{"compound": "substitutional Ir at the Al site 2.2 Å below the Al/Rh-terminated RhAl(110) surface", "method": "rev-vdW-DF2", "height of Ir above the clean surface's top atoms [Å]": -2.11, "displacement of Ir from the lattice site [Å]": 0.07, "distance from Ir to the nearest Rh [Å]": 2.58, "distance from Ir to the nearest Al [Å]": 2.90, "Bader charge of Ir [e]": -0.51, "largest displacement of a host atom [Å]": 0.14}
{"compound": "bare Ta(110)", "system": "ordered monolayer of the carboxylic acid C5H10O2 (R-COOH → RCOO* + ½ H2, R = butyl), 3.72 molecules per nm², 2 per cell", "method": "BEEF-vdW on rev-vdW-DF2 geometries", "remark": "this kind of calculation missed its lab check; such changes were mostly too negative; a carboxylate has bent over, and binds through its carbon too", "change in work function on coating [eV]": -1.26}
{"compound": "the reactant complex of the gas-phase protolysis NiCl2 + CH3CH(CH3)OH → Ni(CH3CH(CH3)O)Cl + HCl", "system": "triplet", "method": "PW6B95-D3(BJ)//ωB97X-D3(BJ)", "remark": "not checked against measurements", "enthalpy at 298 K relative to the separated reactants [kJ/mol]": -97.0}
{"compound": "alpha-Ga2O3", "space_group": "R-3c", "system": "interstitial Pd, in the growth that favours it most, with chemical potentials relative to the elements of 0 eV for Pd", "method": "r²SCAN with HSE06 band edges", "remark": "a lower state may be missing; the defect may not keep this charge in a larger cell; not checked against measurements", "formation energy with Fermi level at valence band top (charge -1) [eV]": 12.24}
{"compound": "Cl dopant at the O site of amorphous Ga-Zn-O with cation ratio Ga:Zn = 1:5", "system": "O position with first-shell Ga at 1.80, 1.82 Å and Zn at 1.96 Å in the undefected host, E_F at the CB minimum, (1/2)Cl2 and (1/2)O2 as energy references", "method": "HSE06 (relaxed in HSE06)", "remark": "a learned potential made the glass; not checked against measurements; one site in one model; includes a lasting rearrangement of the glass", "formation energy (charge +1) [eV]": 1.76}
{"compound": "bare AlN(10-10)", "system": "ordered monolayer of the thiol C6HF5S (R-SH → RS* + H*, R = pentafluorophenyl, H* on a surface anion)", "method": "rev-vdW-DF2", "remark": "this kind of calculation missed its lab check", "packing density with the lowest energy per molecule (out of 2.59, 3.24 and 4.32) [molecules/nm²]": 2.59}
{"compound": "the reaction Si3H8* → SiH3SiH2SiH2* + H* on Si-terminated Mo3Si(110) precovered with 17.0 O per nm²", "system": "1.35 nm² cell", "method": "harmonic transition-state theory on RPBE//rev-vdW-DF2", "remark": "the layer has a lower arrangement that the search missed; the surface itself rearranges; counts from the reactant's rearranged layer; the top may be too high, as its layer is in a higher form than the reactant's; the search may have missed a lower arrangement of the layer; may include a further rebuilding of the surface; a lower path, on which other bonds change too, may exist", "log10 of the reaction probability per collision from the gas (300 °C, if the layer doesn't block it)": -19.9}
{"compound": "CH3CCH adsorbate on NiAl(100), Al-terminated", "method": "detailed balance with unit sticking on optB88-vdW//rev-vdW-DF2", "remark": "the same calculation in rev-vdW-DF2 missed its lab check on binding energies", "log10 of the desorption rate constant in s⁻¹ (200 °C)": -13.3, "log10 of the desorption rate constant in s⁻¹ (300 °C)": -7.9, "log10 of the desorption rate constant in s⁻¹ (400 °C)": -4.2}
{"compound": "2H-stacked MoSe2 (P63/mmc) in which osmium substitutes for 4.17% of the molybdenum atoms (impurity density 6.7×10²⁰ cm⁻³)", "system": "no SOC, bulk layered, periodic neutral dopants at the undoped r2SCAN+rVV10 lattice constants, mm2 site", "method": "LAK on r²SCAN+rVV10 geometries", "remark": "not checked against measurements; another form is close in energy, and other methods may prefer it; other states lie between the host-like edges", "computed change in the band gap on doping (between the host-like band edges) [eV]": 0.009}
{"compound": "WSi2 (tungsten disilicide)", "space_group": "No. 139", "system": "dissolved Ge, element-rich limits at μ_i = μ_i(pure element) or where a vacancy formation energy reaches zero, other compounds neglected", "method": "optB86b-vdW on r²SCAN geometries", "remark": "the same calculation in r2SCAN missed its lab check; may not be converged with the cell's size; this route is in doubt", "equilibrium activation energy of diffusion by Si vacancies, from its most stable site (W-rich) [eV]": 2.02, "equilibrium activation energy of diffusion by Si vacancies, from its most stable site (Si-rich) [eV]": 2.48}
{"compound": "alpha-gallium nitride", "system": "Ga-site Nb, +1 charge state, S = 1/2, symmetry close to C1", "method": "PBEsol on HSE06 geometries", "net spin on all the Ga atoms [electrons]": 0.12, "net spin on all the N atoms [electrons]": 0.20, "net spin on all the Nb atoms [electrons]": 0.68}
{"compound": "gas-phase protolysis Ir(MeCp)(chd) + HBr → Ir(chd)Br + MeCpH", "system": "MeCpH: 1-methylcyclopentadiene, chd: 1,3-cyclohexadiene", "method": "ωB97M-V//ωB97X-D3(BJ)", "remark": "this method missed its lab check on activation energies", "activation enthalpy at 298 K (from separated reactants, singlet path) [kJ/mol]": 94.2}